Simulation summary

| formula | space group | system | functional | remark | result | lab value |
|---|---|---|---|---|---|---|
| Ti-Mo compound Ti3Mo | I4/mmm | - | v2-sregTM | - | avg. Fermi velocity v_F 2.076 10⁵ m/s | - |
| AgAlS2 (silver aluminum sulfide) | Aem2 | - | PBEsol | - | mass per unit volume 3.963 g/cm3; mean NN distance 2.288 Å; lattice parameter along the a axis 7.919 Å; b 7.794 Å; cell length c 10.80 Å | AgAlS2 (chalcopyrite, I-42d): density 3.94 g/cm³ |
| C4H6O2S2 | P-1 | - | PBEsol | doubtful | harmonic mean of the directional hole effective masses 6.022 m₀ | - |
| ZrPtSi (zirconium platinum silicide) | P63mc | - | SCAN | doubtful: it includes the strain energy of another functional's geometry | enthalpy of formation -1.28 eV atom⁻¹ | - |
| MnFeSn | Pnma | -1.2% biaxial strain in the (001) plane | PBEsol+DMFT | - | max. long-lived d moment (PM state) 2.837 μB; maximum instantaneous local moment of a d shell 3.158 μB | - |
| Nb-Au compound Nb4Au | Fmmm | - | MACE-MPA-0 (machine-learned potential) | - | cell volume per atom 18.1 Å^3/atom | - |
| Ti4NbN5 (titanium niobium nitride) | I4/mmm | - | PBEsol | - | density of states N(E) averaged over approximately E_F ± 0.2 eV 0.407 states/eV per atom | - |
| HgGeS | P3m1 | - | r2SCAN+rVV10 | - | lattice parameter along the a axis 3.439 Å; cell length c 7.340 Å; mass per unit volume 6.744 g/cm3; mean NN distance 2.748 Å | - |
| CoSc2O (cobalt scandium oxide) | R-3m | -1% [0001] uniaxial strain | HSEsol | - | cell volume per atom 13.0 Å^3/atom | - |
| Ag3InAl2Se6 | I-4 | at 4 GPa | PET-MAD-S 1.6 (machine-learned potential) | - | cell volume per atom 24.1 Å^3/atom | - |
| Co-Cu-Al compound CoCu6Al7 | P2/m | (001)-plane biaxial strain: -0.75% | HSE06 | - | theoretical band gap 0.00 eV | - |
| Ti2FeIr2PdZnGa | I212121 | +2.4% uniaxial strain along [100] | PBEsol | - | cell volume per atom 13.6 Å^3/atom | - |
| Nb6W5Ni | Immm | - | r2SCAN | - | cell volume per atom 16.5 Å^3/atom | - |
| Pd-In-Sn compound Pd3InSn2 | P6/mmm | - | PBEsol | without LO-TO splitting | top zone-centre optical mode 236 cm^-1 | - |
| Ag2ScAlO4 | P2/m | - | PBEsol | - | enthalpy of formation -2.13 eV atom⁻¹ | - |
| LaTaO4 | Pbca | - | PBEsol | - | enthalpy of formation -3.28 eV atom⁻¹ | - |
| Ca3MgO | Pm-3m | - | r2SCAN | - | K_0 44 GPa | - |
| Cs2LiAlH6 (cesium lithium aluminum hydride) | Fm-3m | - | r2SCAN | - | harmonic mean of the directional hole effective masses 0.863 m₀; median photon energy of the optical transitions 7.351 eV | - |
| GeBiSbS4 | - | sheet | PBEsol | doubtful: the gap is so narrow that the bands may be crossed or inverted | theoretical minimum vertical band gap 0.456 eV | - |
| Pb2Al2O5 | Immm | - | r2SCAN | - | theoretical minimum vertical band gap 2.501 eV | - |
| NbTa8 | I4/mmm | - | PET-OMat-S (machine-learned potential) | - | C44 31.83 GPa; VRH Poisson's ratio 0.419; longitudinal sound velocity v_l (polycrystalline) 3.825 km s⁻¹; transverse acoustic velocity v_T in polycrystalline form 1.426 km s⁻¹; Debye temperature from elastic constants 182.9 K | - |
| MoSe3 (molybdenum selenide) | P21/c | - | PBEsol | - | density of states N(E) averaged over approximately E_F ± 0.4 eV 0.443 states/eV per atom | - |
| La3YLu2O9 (lanthanum yttrium lutetium oxide) | P3m1 | +1% [0001] uniaxial strain | r2SCAN | - | cell volume per atom 14.8 Å^3/atom | - |
| C2H6Zn | P21/c | at 1 gigapascals | LDA | - | electron band mass 0.87 m₀ | - |